First-principles data

tetragonal (P42/nmc) ZrO2 with V on 6.25% of the cation sites and N on 3.12% of the anion sites, stress-free, one quasi-random Zr30V2O62N2 cell by r2SCAN meta-GGA (remark: the same calculation in r2SCAN+rVV10 missed its lab check) => tr(ε^S)/3 (static, relative) 49.1, ε_min^S (static, smallest principal value) 20.0, intermediate principal static dielectric constant (strain-clamped) 59.8, largest principal static relative permittivity ε^S 67.3
Sr-Ta co-doped m-Hf0.5Zr0.5O2 (P21/c), 6.25 cat% Sr and 12.5 cat% Ta, cell and ions relaxed to zero stress, single Hf13Zr13Ta4Sr2O64 SQS cell by r2SCAN meta-GGA => tr(ε^S)/3 (static, relative) 20.5, ε_min^S (static, smallest principal value) 16.3, intermediate principal static dielectric constant (strain-clamped) 21.9, largest principal static relative permittivity ε^S 23.3
monoclinic (P21/c) ZrO2 with Sc on 12.5% of the cation sites and compensating vacancies on 3.12% of the O sites, clamped to the polar phase's (001) plane at -2% biaxial strain, in its own lowest orientation, one quasi-random Zr28Sc4O62 cell by r2SCAN meta-GGA (remark: not checked against measurements) => tr(ε^S)/3 (static, relative) 18.3, clamped out-of-plane static dielectric constant with the long axis normal to the film and the 2-fold axis in-plane 16.3, direction-averaged optical permittivity 4.76, ε_min^S (static, smallest principal value) 15.9, intermediate principal static dielectric constant (strain-clamped) 19.4, largest principal static relative permittivity ε^S 19.7
(111) MgO/CaO superlattice in the rock-salt structure, alternating 3 and 1 cation layers, zero-stress cell, space group R-3m, pseudocubic axes a ≤ b ≤ c, single domain, 0 K, constant strain by DFT-LDA (remark: not checked against measurements; r2SCAN+rVV10 misses the rise in permittivity seen in real (Be,Mg)O films) => Tr(ε_static)/3 11.3, ε⊥(ω = 0) normal to the layers 11.4, a-axis static dielectric constant 11.3, static dielectric constant along b 11.3, static permittivity εc 11.3
P21/c ZrO2 co-doped with 3.12% Y on the cation sublattice and 1.56% Cl on the anion sublattice, cell and ions relaxed to zero stress, single Zr31YO63Cl SQS cell by DFT-LDA => tr(ε^S)/3 (static, relative) 19.8, ε_min^S (static, smallest principal value) 16.3, intermediate principal static dielectric constant (strain-clamped) 20.4, largest principal static relative permittivity ε^S 22.6
La-V co-doped m-HfO2 (P21/c), 9.38 cat% La and 9.38 cat% V, cell and ions relaxed to zero stress, single Hf26La3V3O64 SQS cell by GGA-PBEsol => tr(ε^S)/3 (static, relative) 24.1, ε_min^S (static, smallest principal value) 19.4, intermediate principal static dielectric constant (strain-clamped) 25.4, largest principal static relative permittivity ε^S 27.6
tetragonal (P42/nmc) HfO2 with Mg on 6.25% of the cation sites and compensating vacancies on 3.12% of the O sites, clamped to the polar phase's (111) plane at -2% biaxial strain, in its own lowest orientation, one quasi-random Hf30Mg2O62 cell by GGA-PBEsol (remark: the same calculation in r2SCAN+rVV10 missed its lab check; the tetragonal cell is distorted, and is tetragonal only on average) => tr(ε^S)/3 (static, relative) 40.7, static ε^S33 in the film frame, fourfold axis at ~55° to the film normal 50.8, ε_min^S (static, smallest principal value) 17.7, intermediate principal static dielectric constant (strain-clamped) 40.5, largest principal static relative permittivity ε^S 63.9
tetragonal (P42/nmc) HfO2 with Ba on 6.25% of the cation sites and Ta on 12.5% of the cation sites, stress-free, one quasi-random Hf26Ta4Ba2O64 cell by r2SCAN+rVV10 (remark: this method missed its lab check; the tetragonal cell is distorted, and is tetragonal only on average) => tr(ε^S)/3 (static, relative) 31.2, ε_min^S (static, smallest principal value) 25.1, intermediate principal static dielectric constant (strain-clamped) 32.9, largest principal static relative permittivity ε^S 35.5